Calculated properties

Crystal; Space group; System; Theory; Remark; Surface energy γ [J/m²]; measured
AgGaSeTe; Cm; (010) surface, 5.9 Å film; optB88-vdW; doubtful: it includes the strain energy of another functional's geometry; 0.57; -
4H-copper; P6_3/mmc, No. 194; (0001)-oriented surface, 6.2 Å thick layer; MS2; doubtful: it includes the strain energy of another functional's geometry; 1.72; Cu (Fm-3m): mean surface energy 1.65 J/m² (solid-vapor)
La1 Ni2 P2; I4/mmm, No. 139; (100)-oriented surface, 4.0 Å thick layer; r²SCAN; doubtful: it includes the strain energy of another functional's geometry; 1.35; -
PdAu; Pm-3m; (110) surface, 11.4 Å film; DFT-LDA; doubtful: it includes the strain energy of another functional's geometry; 1.83; -
MgSiO3; C2/m; (100) surface, 12.3 Å film; GGA-PBEsol; -; 0.24; -
Al2 Ga1 In1 Sb4; Cm, No. 8; (010)-oriented surface, 6.6 Å thick layer; MACE-MPA-0 (machine-learned potential); -; 0.44; -
Cr1 N3 Ti2; Immm, No. 71; (001)-oriented surface, 4.4 Å thick layer; r²SCAN; doubtful: it includes the strain energy of another functional's geometry; 3.03; -
C1 Ge1 Si1 Sn1; R3m, No. 160; (11-20)-oriented surface, 3.7 Å thick layer; GGA-PBEsol; -; 0.93; -
Sr4BiSb; I4mm; (100) surface, 5.0 Å film; GGA-PBEsol; -; 0.42; -
theta-Al2O3; C2/m; (100) surface, 5.8 Å film; SevenNet-0 (machine-learned potential); -; 0.55; Al2O3 (phase not stated): mean surface energy 0.905 J/m² (face)
Ag1 Cr1 Te2; R3m, No. 160; (11-20)-oriented surface, 6.2 Å thick layer; r²SCAN; doubtful: it includes the strain energy of another functional's geometry; 0.42; -
rock-salt hafnium monocarbide; -; (001)-oriented surface, 4.6 Å thick layer; GGA-PBEsol; -; 2.09; HfC (phase not stated): mean surface energy 1.825 J/m² (1773 K, multiphase equilibrium)
Ca1 Mn5 S6; C2/m, No. 12; (100)-oriented surface, 11.1 Å thick layer; SevenNet-l3i5 (machine-learned potential); not the ground state; 0.49; -
rock-salt ScN; Fm-3m; (001) surface, 20.3 Å film; GGA-PBEsol; doubtful: it includes the strain energy of another functional's geometry; 1.38; -
GdCuAl3; I4mm; (100) surface, 4.1 Å film; SevenNet-l3i5 (machine-learned potential); -; 1.24; -
InAlPAs; Pm; (010) surface, 6.1 Å film; PET-OMat-S+D3(BJ) (machine-learned potential); -; 0.87; -
Al2 As4 In3 P1; Cm, No. 8; (010)-oriented surface, 6.3 Å thick layer; GGA-PBE; -; 0.60; -
Mo2 W3; Fmmm, No. 69; (010)-oriented surface, 6.7 Å thick layer; GGA-PBEsol; -; 3.45; -
scandium aluminate perovskite; -; (001)-oriented surface, 5.0 Å thick layer; r²SCAN; doubtful: it includes the strain energy of another functional's geometry; 1.87; -
Cd1 Mg1 S4 Zn2; P3m1, No. 156; (11-20)-oriented surface, 6.0 Å thick layer; GGA-PBE; -; 0.41; -
indium disilicate; C2/m, No. 12; (110)-oriented surface, 15.6 Å thick layer; GGA-PBEsol; -; 0.94; -
WC-type molybdenum phosphide; -; (11-20)-oriented surface, 6.4 Å thick layer; GGA-PBE; doubtful: it includes the strain energy of another functional's geometry; 2.42; -
hexagonal sodium antimonide; P6_3/mmc, No. 194; (10-10)-oriented surface, 9.3 Å thick layer; WC; doubtful: it includes the strain energy of another functional's geometry; 0.63; -
Al4 Ga1 P5; I-4, No. 82; (100)-oriented surface, 4.3 Å thick layer; MS2; doubtful: it includes the strain energy of another functional's geometry; 1.36; -
Hf1 Ni1 Si2; Pmn2_1, No. 31; (100)-oriented surface, 3.8 Å thick layer; GGA-PBEsol; -; 1.71; -
L10 NiCu; -; (110)-oriented surface, 7.0 Å thick layer; EAM (force field); -; 1.68; -
Ni1 Pd1 Si2; Pmn2_1, No. 31; (100)-oriented surface, 5.1 Å thick layer; PET-OMat-S (machine-learned potential); -; 1.30; -
Al1 Ga1 P2; R3m, No. 160; (11-20)-oriented surface, 9.7 Å thick layer; LAK; doubtful: it includes the strain energy of another functional's geometry; 1.02; -
Co1 Ni1 Si2; P2_1, No. 4; (001)-oriented surface, 13.3 Å thick layer; vdW-DF2; doubtful: it includes the strain energy of another functional's geometry; 0.61; -
N1 Ti1 Zr1; Cmmm, No. 65; (010)-oriented surface, 11.5 Å thick layer; GGA-PBE; -; 2.43; -
Cd3 S2 Se1; P-3m1, No. 164; (11-20)-oriented surface, 3.9 Å thick layer; r²SCAN; -; 0.49; -
Bi1 Sb1 Se3; Cc, No. 9; (010)-oriented surface, 11.2 Å thick layer; rSCAN; doubtful: it includes the strain energy of another functional's geometry; 0.08; -